Computed values

Crystal & Symmetry & Functional & E_form [eV atom⁻¹] \\
\hline
Li2CaAsP & I4mm, no. 107 & SCAN+rVV10 & -0.94 \\